At the PET-MAD-S 1.6 (machine-learned potential) level, orthorhombic In<sub>2</sub>BSb<sub>2</sub>As (Imm2) shows a bulk modulus of 56 GPa.